Simulation summary

| Crystal | Space group | Case | Method | Average outward relaxation of the first-neighbor shell around the defect [angstrom] | Displacement d_max of the most displaced host atom [angstrom] |
|---|---|---|---|---|---|
| NbWSe3Te | P3m1, #156 | neutral Se vacancy defect (site 1 of 3), supercell size: 24 atoms | rev-vdW-DF2 | 0.187 | 0.402 |
| LaYAl2O6 | Imm2, #44 | neutral Y vacancy defect, supercell size: 40 atoms | DFT (r2SCAN) | 0.199 | 0.248 |
| MgSn3O4 | I4mm | neutral Mg-on-Sn antisite (site 2 of 2), 32-atom cell | r²SCAN+D3(BJ) | 0.067 | 0.145 |
| SnSi3C4 | P-43m | neutral Sn vacancy, 64-atom cell | DFT (r2SCAN) | 0.001 | 0.051 |
| Cd2HgZnTe4 | P3m1, #156 | neutral Cd antisite on the Zn site, supercell size: 32 atoms | DFT (r2SCAN) | 0.127 | 0.144 |
| ordered Cd0.5Hg0.5S | P-4m2, #115 | neutral Hg vacancy defect, supercell size: 32 atoms | DFT (r2SCAN) | -0.152 | 0.176 |
| luzonite-type In0.75Ga0.25As | P-43m, #215 | neutral As vacancy defect, supercell size: 32 atoms | DFT (LDA) | -0.219 | 0.474 |
| Al10Sb5PAs4 | P1, #1 | neutral Al vacancy defect (site 4 of 10), supercell size: 40 atoms | DFT-PBEsol | -0.268 | 0.428 |
| C15 NbCr2 | Fd-3m | neutral Cr vacancy, 24-atom cell | DFT-PBE | -0.076 | 0.076 |
| vanadium disilicide | P3112, #151 | neutral vanadium vacancy defect, supercell size: 27 atoms | DFT (r2SCAN) | -0.031 | 0.112 |
| NaSi2N3 | Cm, #8 | neutral N vacancy defect (5-fold site), supercell size: 36 atoms | DFT (r2SCAN) | 0.037 | 0.127 |
| ThSc3As4 | Pm-3m, #221 | neutral Sc vacancy defect, supercell size: 32 atoms | DFT (r2SCAN) | 0.104 | 0.123 |
| In2CTe | R3m, #160 | neutral In antisite on the Te site, biaxially strained by -1% in the (0001) plane (ordered-cell indices), supercell of 28 atoms | DFT-PBE | -0.136 | 0.282 |
| MgInAlO4 | R3m | neutral In-on-Al antisite, 28-atom cell | DFT-PBEsol | 0.180 | 0.204 |
| WGeSi | I4mm, #107 | neutral Si vacancy defect, supercell size: 27 atoms | DFT-PBEsol | -0.016 | 0.217 |
| TiCoNi2Al2 | Amm2, #38 | neutral Al vacancy defect (next to 4 Al, 4 Co, 4 Ni and 2 Ti), supercell size: 24 atoms | DFT-PBEsol | -0.004 | 0.100 |
| CoNiSi4 | P4/mmm, #123 | neutral Si vacancy defect, supercell size: 24 atoms | DFT (r2SCAN) | -0.002 | 0.036 |
| NbMo3S7Se | P3m1 | neutral Mo vacancy (site 1 of 3), 36-atom cell | PBE+D3(BJ) | -0.029 | 0.180 |
| ordered Mg0.5Cd0.5 | P3m1, #156 | neutral Cd vacancy defect (site 3 of 3), supercell size: 24 atoms | DFT-PBE | -0.026 | 0.057 |
| ordered HgS0.5Te0.5 | P63mc, #186 | neutral S vacancy defect, supercell size: 32 atoms | DFT (r2SCAN) | -0.139 | 2.071 |
| copper dialuminide | Cmmm, #65 | neutral Al antisite on the Cu site, supercell size: 36 atoms | DFT-PBEsol | 0.052 | 0.178 |
| ordered Hf0.5Zr0.5O2 | P-4m2, #115 | neutral Hf vacancy defect, supercell size: 24 atoms | DFT-PBEsol | 0.068 | 0.221 |
| Pb5SnS4Se2 | P1, #1 | neutral Pb vacancy defect (site 2 of 5), supercell size: 36 atoms | DFT-PBEsol | 0.061 | 0.215 |
| Ta2NbC3 | P-3m1 | neutral C vacancy (next to 3 Nb and 3 Ta), 24-atom cell | DFT (r2SCAN) | 0.036 | 0.042 |